{"compound": "ZrTaIr2Si2", "space_group": "Pmn2_1", "system": "neutral Ir(Zr), 24-atom simulation cell, with respect to the elemental phases", "method": "SevenNet-l3i5 (machine-learned potential)", "E_form [eV]": 2.1}
{"compound": "MgAlB4", "space_group": "Immm", "system": "neutral V(Mg), 24-atom simulation cell, with respect to the elemental phases", "method": "revTPSS", "remark": "doubtful: it includes the strain energy of another functional's geometry", "E_form [eV]": 2.2}
{"compound": "ordered AgAl0.5Ga0.5SeTe", "space_group": "C2", "method": "PET-OMat-S+D3(BJ) (machine-learned potential)", "V/N [Å³ per atom]": 27}
{"compound": "Sn2SeO3", "space_group": "R-3m", "system": "As(Se), 1-in-4 replacement", "method": "DFT (LDA)", "remark": "doubtful: it includes the strain energy of another functional's geometry", "ΔE_sub [eV]": 2.2}